Crystal	Symmetry	Method	Plasma energy in r2SCAN, with any correction for spin-orbit coupling [eV]
rhombohedral CHfZr2	R-3m, no. 166	the bands' velocities (r2SCAN, with PBEsol's spin-orbit correction)	3.26
Ca3La3Pt4	Amm2	the bands' velocities (r2SCAN, with PBEsol's spin-orbit correction)	2.10
TaMo7	Immm	the bands' velocities (r2SCAN, with PBEsol's spin-orbit correction)	6.99
orthorhombic IrScSi	Pnma, no. 62	the bands' velocities (r2SCAN, with PBEsol's spin-orbit correction)	1.76